We ran MACE-MPA-0 (machine-learned potential) on InGaAlN3 [I2_12_12_1] (remark: doubtful: a label or description may not fit the structure that was computed) and found that its relative energy vs. the Pmm2 ordering with 60% heteroatomic pairs is -3.163 meV/atom.